formula, symmetry, system, functional, work function [eV]
GaInNSb (11-20), P3m1, 5.8 Å thick film, PBE+D4, 4.6